According to r2SCAN-D4//ωB97X-D3(BJ), gaseous MoO2(OMe)2 (name: dimethoxodioxomolybdenum) (remark: not checked against measurements) has an ionisation energy (vertical) of 10.17 eV, an IE_ad of 9.96 eV, a vertical first electron affinity of 0.08 eV, an adiabatic electron affinity of 1.15 eV and a vertical detachment energy (VDE) of the anion of 1.95 eV.
At the harmonic transition-state theory on RPBE//rev-vdW-DF2 level, Ni(CH<sub>2</sub>CHCH<sub>2</sub>)<sub>2</sub>* → Ni(CH<sub>2</sub>CHCH<sub>2</sub>)(CH<sub>2</sub>CHCH)* + H* on Ni/Si-terminated NiSi(111) shows a log10 of the rate constant of the forward reaction in s⁻¹ at 200 °C of 1.4, a log10 of the rate constant of the forward reaction in s⁻¹ at 300 °C of 3.4, a log10 of the rate constant of the forward reaction in s⁻¹ at 400 °C of 4.9, a log10 of the reverse rate coefficient in s⁻¹ per surface site at 300 °C, for unit coverages of the reacting species of -3.4 and a log10 γ at 300 °C, γ = reaction probability per gas-surface collision of -0.2.
According to PBEsol, wurtzite AlN with Ca on 16.7% of the cation sites and Zr on 16.7% of the cation sites ((0001) film at +3% biaxial strain, one quasi-random Al32Ca8Zr8N48 cell) (remark: the same calculation in r2SCAN+rVV10 missed its lab check) has an ε<sub>∞</sub> perpendicular to c of 5.67 and an ε<sub>zz</sub>^∞ (z ∥ c) of 5.93.
According to r2SCAN+rVV10, the reaction [C4H10O3P]* + Mo(CO)6 → [C4H10O3P]Mo(CO)5* + CO at a full inhibitor layer of butylphosphonic acid (bound by BuPO3H2 → PC4H10O3* + ½ H2; 5.9 per nm²), less one molecule per cell, on clean (110) surface of molybdenum (surface cell area 1.54 nm²) (remark: not checked against measurements; from a constrained structure, not a true saddle; the reference layer relaxed to a lower form) has a ΔE<sub>TS</sub> (vs. separated reactants) of 5.09 eV and an activation energy from the adsorbed state of 5.53 eV.